Relaxed structures from a DFT study of CH2 adsorbed on Ru(0001) precovered with 2.0 CH2CHCHCH2 per nm²

They can include metastable forms and reference structures, such as a clean host or a free molecule. Learned potentials proposed many of the starting structures, and made any amorphous part.

A slab (C9H14Ru64), relaxed in rev-vdW-DF2 with the first 32 atoms held:
87
Lattice="10.8425 0 0 -5.4212 9.3898 0 0 0 22.5" pbc="T T F"
Ru 0 1.565 6
Ru 2.711 1.565 6
Ru 5.421 1.565 6
Ru 8.132 1.565 6
Ru -1.355 3.912 6
Ru 1.355 3.912 6
Ru 4.066 3.912 6
Ru 6.777 3.912 6
Ru -2.711 6.26 6
Ru 0 6.26 6
Ru 2.711 6.26 6
Ru 5.421 6.26 6
Ru -4.066 8.607 6
Ru -1.355 8.607 6
Ru 1.355 8.607 6
Ru 4.066 8.607 6
Ru 1.355 0.783 8.138
Ru 4.066 0.783 8.138
Ru 6.777 0.783 8.138
Ru 9.487 0.783 8.138
Ru 0 3.13 8.138
Ru 2.711 3.13 8.138
Ru 5.421 3.13 8.138
Ru 8.132 3.13 8.138
Ru -1.355 5.477 8.138
Ru 1.355 5.477 8.138
Ru 4.066 5.477 8.138
Ru 6.777 5.477 8.138
Ru -2.711 7.825 8.138
Ru 0 7.825 8.138
Ru 2.711 7.825 8.138
Ru 5.421 7.825 8.138
Ru 2.729 6.263 10.245
Ru 0.013 1.556 10.264
Ru 2.713 1.554 10.255
Ru 5.429 1.567 10.269
Ru 8.142 1.562 10.274
Ru -1.357 3.905 10.269
Ru 1.354 3.909 10.274
Ru 4.073 3.909 10.262
Ru 6.782 3.912 10.285
Ru -2.706 6.251 10.269
Ru 0.011 6.251 10.266
Ru 5.427 6.272 10.264
Ru -4.052 8.597 10.263
Ru -1.344 8.613 10.264
Ru 1.375 8.597 10.271
Ru 4.072 8.595 10.294
Ru 1.376 0.754 12.326
Ru 4.111 0.801 12.306
Ru 6.761 0.762 12.327
Ru 5.428 3.123 12.318
Ru 8.108 3.089 12.34
Ru -1.322 5.49 12.325
Ru 1.372 5.496 12.34
Ru -0.001 7.843 12.322
Ru 5.444 7.832 12.325
Ru 9.459 0.771 12.359
Ru 2.739 3.097 12.375
Ru -0.019 3.15 12.381
Ru 4.077 5.457 12.365
Ru 6.744 5.468 12.421
Ru -2.676 7.826 12.382
Ru 2.711 7.886 12.406
C 2.813 6.324 13.756
H 1.785 5.782 14.1
C -1.187 2.263 14.182
C -1.566 6.973 14.174
H 1.281 1.117 14.307
C 1.337 2.254 14.272
H -1.434 5.861 14.346
H 9.644 1.147 14.384
C 2.633 2.827 14.54
C 0.079 2.923 14.493
C 6.772 6.681 14.475
C -2.877 7.511 14.495
C 6.758 5.255 14.592
H -0.7 7.51 14.601
H 8.763 2.71 14.654
H 5.832 7.216 14.694
H 3.209 6.536 14.766
H 3.408 2.136 14.886
H 5.832 4.795 14.949
H 2.652 3.798 15.047
H 7.665 4.763 14.956
H -2.935 8.462 15.032
H 0.078 3.848 15.078

A slab (C9H14Ru64), relaxed in rev-vdW-DF2 with the first 32 atoms held:
87
Lattice="10.8425 0 0 -5.4212 9.3898 0 0 0 22.5" pbc="T T F"
Ru 0 1.565 6
Ru 2.711 1.565 6
Ru 5.421 1.565 6
Ru 8.132 1.565 6
Ru -1.355 3.912 6
Ru 1.355 3.912 6
Ru 4.066 3.912 6
Ru 6.777 3.912 6
Ru -2.711 6.26 6
Ru 0 6.26 6
Ru 2.711 6.26 6
Ru 5.421 6.26 6
Ru -4.066 8.607 6
Ru -1.355 8.607 6
Ru 1.355 8.607 6
Ru 4.066 8.607 6
Ru 1.355 0.783 8.138
Ru 4.066 0.783 8.138
Ru 6.777 0.783 8.138
Ru 9.487 0.783 8.138
Ru 0 3.13 8.138
Ru 2.711 3.13 8.138
Ru 5.421 3.13 8.138
Ru 8.132 3.13 8.138
Ru -1.355 5.477 8.138
Ru 1.355 5.477 8.138
Ru 4.066 5.477 8.138
Ru 6.777 5.477 8.138
Ru -2.711 7.825 8.138
Ru 0 7.825 8.138
Ru 2.711 7.825 8.138
Ru 5.421 7.825 8.138
Ru 2.726 1.557 10.231
Ru 2.726 6.271 10.243
Ru 8.137 1.544 10.256
Ru 0.014 1.561 10.272
Ru 5.443 1.565 10.262
Ru -1.343 3.909 10.273
Ru 1.363 3.903 10.288
Ru 4.065 3.915 10.292
Ru 6.776 3.902 10.263
Ru -2.702 6.253 10.27
Ru 0.003 6.251 10.274
Ru 5.432 6.257 10.283
Ru -4.062 8.611 10.251
Ru -1.359 8.603 10.266
Ru 1.364 8.599 10.278
Ru 4.072 8.593 10.284
Ru 4.074 0.788 12.313
Ru 9.509 0.761 12.331
Ru 0.002 3.127 12.334
Ru 2.704 3.099 12.323
Ru 5.41 3.162 12.331
Ru -1.337 5.48 12.311
Ru 6.754 5.457 12.31
Ru -0.017 7.815 12.305
Ru 5.442 7.816 12.325
Ru 6.767 0.733 12.4
Ru 1.374 0.774 12.406
Ru 8.152 3.12 12.37
Ru 4.126 5.434 12.406
Ru 1.342 5.469 12.36
Ru -2.707 7.755 12.439
Ru 2.717 7.839 12.392
C 2.792 6.275 13.751
H 1.793 5.684 14.111
C 2.665 1.244 14.163
C 9.327 2.309 14.173
H 3.727 0.853 14.292
H 9.431 1.203 14.375
C 1.619 0.293 14.494
C 6.827 2.085 14.478
C 8.03 2.887 14.491
C -3.554 8.24 14.492
C 6.779 0.658 14.578
H 2.596 2.245 14.624
H -0.635 2.841 14.585
C -2.268 7.616 14.577
H 5.895 2.642 14.681
H 3.186 6.508 14.757
H 6.417 7.629 14.769
H 7.67 0.135 14.938
H -2.236 6.588 14.949
H -1.405 8.213 14.889
H 5.849 0.229 14.961
H 7.982 3.86 14.988
H 0.763 0.643 15.08

A slab (C9H14Ru64), relaxed in rev-vdW-DF2 with the first 32 atoms held:
87
Lattice="10.8425 0 0 -5.4212 9.3898 0 0 0 22.5" pbc="T T F"
Ru 0 1.565 6
Ru 2.711 1.565 6
Ru 5.421 1.565 6
Ru 8.132 1.565 6
Ru -1.355 3.912 6
Ru 1.355 3.912 6
Ru 4.066 3.912 6
Ru 6.777 3.912 6
Ru -2.711 6.26 6
Ru 0 6.26 6
Ru 2.711 6.26 6
Ru 5.421 6.26 6
Ru -4.066 8.607 6
Ru -1.355 8.607 6
Ru 1.355 8.607 6
Ru 4.066 8.607 6
Ru 1.355 0.783 8.138
Ru 4.066 0.783 8.138
Ru 6.777 0.783 8.138
Ru 9.487 0.783 8.138
Ru 0 3.13 8.138
Ru 2.711 3.13 8.138
Ru 5.421 3.13 8.138
Ru 8.132 3.13 8.138
Ru -1.355 5.477 8.138
Ru 1.355 5.477 8.138
Ru 4.066 5.477 8.138
Ru 6.777 5.477 8.138
Ru -2.711 7.825 8.138
Ru 0 7.825 8.138
Ru 2.711 7.825 8.138
Ru 5.421 7.825 8.138
Ru 8.124 1.544 10.23
Ru 2.73 6.269 10.24
Ru -1.353 8.618 10.235
Ru 0.002 1.564 10.277
Ru 2.706 1.557 10.268
Ru 5.431 1.582 10.289
Ru -1.356 3.914 10.271
Ru 1.348 3.908 10.274
Ru 4.066 3.911 10.281
Ru 6.784 3.922 10.256
Ru -2.709 6.26 10.281
Ru -0.009 6.26 10.28
Ru 5.422 6.258 10.28
Ru -4.057 8.598 10.251
Ru 1.357 8.589 10.275
Ru 4.069 8.611 10.272
Ru 4.072 0.782 12.316
Ru 6.792 0.751 12.341
Ru 9.455 0.773 12.315
Ru 2.69 3.114 12.309
Ru -0.01 3.161 12.31
Ru -1.348 5.467 12.319
Ru 6.746 5.493 12.338
Ru -0.028 7.83 12.315
Ru 5.415 7.838 12.315
Ru 1.307 0.818 12.435
Ru 8.136 3.13 12.39
Ru 5.359 3.174 12.434
Ru 1.328 5.472 12.355
Ru 4.05 5.494 12.37
Ru -2.716 7.824 12.413
Ru 2.698 7.866 12.393
C 2.756 6.311 13.772
H 1.753 5.732 14.119
C 7.922 1.824 14.2
C -1.692 8.684 14.198
H 3.933 0.399 14.322
H 7.036 1.138 14.359
C 6.369 3.818 14.428
C 7.705 3.23 14.481
C -3.048 8.277 14.505
C -4.152 9.236 14.489
C 1.405 1.271 14.572
H 8.818 1.359 14.645
C 5.146 3.091 14.601
H 6.335 4.906 14.627
H -0.872 8.106 14.654
H 3.135 6.559 14.779
H 5.711 8.81 14.753
H 2.363 1.696 14.89
H 0.543 1.837 14.936
H 5.216 2.078 15.008
H 4.278 3.655 14.952
H 8.478 3.787 15.019
H -3.204 7.351 15.068

A slab (C9H14Ru64), relaxed in rev-vdW-DF2 with the first 32 atoms held:
87
Lattice="10.8425 0 0 -5.4212 9.3898 0 0 0 22.5" pbc="T T F"
Ru 0 1.565 6
Ru 2.711 1.565 6
Ru 5.421 1.565 6
Ru 8.132 1.565 6
Ru -1.355 3.912 6
Ru 1.355 3.912 6
Ru 4.066 3.912 6
Ru 6.777 3.912 6
Ru -2.711 6.26 6
Ru 0 6.26 6
Ru 2.711 6.26 6
Ru 5.421 6.26 6
Ru -4.066 8.607 6
Ru -1.355 8.607 6
Ru 1.355 8.607 6
Ru 4.066 8.607 6
Ru 1.355 0.783 8.138
Ru 4.066 0.783 8.138
Ru 6.777 0.783 8.138
Ru 9.487 0.783 8.138
Ru 0 3.13 8.138
Ru 2.711 3.13 8.138
Ru 5.421 3.13 8.138
Ru 8.132 3.13 8.138
Ru -1.355 5.477 8.138
Ru 1.355 5.477 8.138
Ru 4.066 5.477 8.138
Ru 6.777 5.477 8.138
Ru -2.711 7.825 8.138
Ru 0 7.825 8.138
Ru 2.711 7.825 8.138
Ru 5.421 7.825 8.138
Ru 5.41 6.265 10.245
Ru 0.012 1.563 10.274
Ru 2.728 1.554 10.261
Ru 5.427 1.554 10.255
Ru 8.142 1.57 10.272
Ru -1.346 3.911 10.288
Ru 1.357 3.908 10.268
Ru 4.068 3.917 10.259
Ru 6.786 3.903 10.277
Ru -2.697 6.27 10.271
Ru 0.007 6.251 10.266
Ru 2.732 6.252 10.258
Ru -4.061 8.593 10.289
Ru -1.346 8.595 10.265
Ru 1.361 8.617 10.261
Ru 4.083 8.602 10.274
Ru 4.088 0.755 12.328
Ru 6.821 0.799 12.307
Ru 9.47 0.77 12.328
Ru -0.017 3.091 12.342
Ru 8.157 3.098 12.323
Ru 1.414 5.499 12.327
Ru 6.768 5.474 12.326
Ru -2.688 7.832 12.327
Ru 2.711 7.844 12.323
Ru 1.33 0.767 12.359
Ru 5.451 3.1 12.376
Ru 2.704 3.159 12.377
Ru -1.369 5.466 12.41
Ru 4.068 5.493 12.382
Ru 0.034 7.824 12.376
Ru 5.426 7.877 12.405
C 5.351 6.328 13.772
H 6.351 5.74 14.098
C 1.517 2.266 14.169
C 1.146 6.984 14.183
H 3.992 1.121 14.311
C 4.041 2.257 14.27
H 1.506 1.146 14.366
H 1.283 5.876 14.366
C 5.332 2.842 14.54
C 2.781 2.923 14.491
C -1.358 6.681 14.464
C -0.17 7.518 14.489
H 0.623 2.709 14.646
C -1.362 5.255 14.577
H 2.006 7.531 14.61
H -2.304 7.209 14.68
H 4.971 6.565 14.782
H 6.11 2.162 14.901
H -2.284 4.786 14.932
H -0.454 4.769 14.946
H 5.329 3.818 15.041
H -0.238 8.473 15.018
H 2.778 3.845 15.081
